Simulation summary

When VCr2 [Cmcm] is calculated with r2SCAN, the elastic modulus c11 is 239 GPa, the elastic modulus c12 is 36.3 GPa, the elastic modulus c13 is 46.0 GPa, the elastic modulus c22 is 241 GPa, the elastic modulus c23 is 87.5 GPa and the elastic modulus c33 is 202 GPa.
When Y2Sc2Sn2C [I4/mmm] is calculated with r2SCAN, the elastic modulus c11 is 180 GPa, the elastic modulus c12 is 43.2 GPa, the elastic modulus c13 is 29.2 GPa, the elastic modulus c33 is 163 GPa, the elastic modulus c44 is 38.1 GPa and the elastic modulus c66 is 77.8 GPa.
We ran r2SCAN on Hf3Ni2AuZn3 [P-62m] and found that its elastic modulus c11 is 241 GPa, its elastic modulus c12 is 102 GPa, its elastic modulus c13 is 124 GPa, its elastic modulus c33 is 186 GPa and its elastic modulus c44 is 83.2 GPa.
We ran r2SCAN on DyNi4B [P6/mmm] and found that its elastic modulus c11 is 288 GPa, its elastic modulus c12 is 109 GPa, its elastic modulus c13 is 120 GPa, its elastic modulus c33 is 326 GPa and its elastic modulus c44 is 76.1 GPa.
When C5H10BrN3O [P-1] is calculated with r2SCAN+rVV10, the elastic modulus c11 is 29.0 GPa, the elastic modulus c12 is 5.7 GPa, the elastic modulus c13 is 17.1 GPa, the elastic modulus c22 is 20.0 GPa, the elastic modulus c23 is 5.4 GPa and the elastic modulus c33 is 24.3 GPa.
We ran r2SCAN on CaAu2S2 [I41/amd] and found that its elastic modulus c11 is 63.4 GPa, its elastic modulus c12 is 21.9 GPa, its elastic modulus c13 is 43.1 GPa, its elastic modulus c33 is 114 GPa, its elastic modulus c44 is 12.9 GPa and its elastic modulus c66 is 10.7 GPa.
When LaPtGa6 [P4/mmm] is calculated with r2SCAN, the elastic modulus c11 is 144 GPa, the elastic modulus c12 is 60.0 GPa, the elastic modulus c13 is 73.1 GPa, the elastic modulus c33 is 147 GPa, the elastic modulus c44 is 37.3 GPa and the elastic modulus c66 is 27.7 GPa.
We ran r2SCAN on Hf2CrB6 [P6/mmm] and found that its elastic modulus c11 is 603 GPa, its elastic modulus c12 is 72.3 GPa, its elastic modulus c13 is 100 GPa, its elastic modulus c33 is 431 GPa and its elastic modulus c44 is 213 GPa.